Calculated properties

- Co1 Ga1 Li1 Ta1 (F-43m): MACE-MPA-0 (machine-learned potential) bulk modulus B 176 GPa
- CsNiC2N2Br (I4/mmm): DFT-LDA (remark: doubtful: it includes the strain energy of another functional's geometry) ΔH_f -0.34 eV atom⁻¹
- TiNiCu2 (P21/m): SevenNet-0 (machine-learned potential) (remark: doubtful: it relaxed to a cell whose proportions differ from the given one's by over 8%) average volume per atom 12.5 Å3/atom
- Cs1 K2 Lu4 O2 P4 Rb1 (Amm2): hybrid DFT (HSE06) ΔH_f -1.59 eV atom⁻¹
- LaFeRuGe2 (I-4m2), neutral Ru vacancy, 25-atom cell, from the pure elements: PET-OMat-S (machine-learned potential) ΔE_f 0.73 eV
- Ti1 Zn4 Zr5 (P4/mmm), neutral Zn vacancy (site 1 of 2), 40-atom host supercell: vdW-DF3-opt1 density of electronic states g(E) within roughly 0.4 eV on either side of the Fermi level 0.938 states/eV per atom
- (001)-oriented Al1 Ga5 Mg6 surface (Immm), 12.8 Å thick film: SCAN+rVV10 workfunction 3.94 eV
- As2 Fe1 Zr6 (P-62m): hybrid DFT (HSE06) calculated energy gap 0.00 eV
- Ni2 Si2 Zr1 (I4/mmm), Ir at the Si position, 1 out of 10: DFT (PBEsol) density of electronic states g(E) within roughly 0.4 eV on either side of the Fermi level 0.619 states/eV per atom
- (11-20)-oriented Al1 Cu1 Mo2 Ru4 surface (R-3m), 8.5 Å thick film: SevenNet-l3i5 (machine-learned potential) surface energy 2.06 J m⁻²
- (001)-oriented Co1 Pd2 surface (Immm), 4.0 Å thick film: DFT (PBEsol) surface energy 2.12 J m⁻²
- CaInN, (100) film, about 11 Å thick (on the ordered crystal's own axes), with Tl for the outermost In: HISS workfunction 3.33 eV
- Sc4Pt2CuCd (C2/m): optPBE-vdW density of electronic states g(E) within roughly 0.4 eV on either side of the Fermi level 0.697 states/eV per atom
- Cs1 Rb3 S8 Sc4 (R3m): MACE-MPA-0 (machine-learned potential) bulk modulus B 45 GPa
- cubic perovskite strontium ferrate(IV) (Pm-3m), La at the Sr position, 1 out of 7: DFT (r2SCAN) (remark: doubtful) energy of substitution -2.82 eV
- Nb5Te4 (I4/m), B substituting for Te, 1 in 12: DFT (r2SCAN) lattice parameter a 10.29 Å, c-axis length 3.689 Å, average distance from the dopant site to its 6 nearest neighbors 2.422 Å, relative variation of the volume per atom -2.354 %